compound, system, functional, remark, ¹⁷O quadrupolar coupling constant C_Q [MHz], EFG asymmetry parameter η
"InGaZnO₄ (amorphous, quench rate = 3 K/ps)", "O atom (bonded to 1 In and 2 Ga; 3.58 Å from the defect) at an O vacancy (charge 0; the missing O was bonded to 1 In and 2 Ga; nearest metals Ga at 1.7 Å, In at 1.9 Å, Ga at 2.4 Å, In at 3.3 Å and Ga at 3.4 Å)", DFT-r2SCAN, such values missed their lab check; a learned potential made the glass, 4.44, 0.12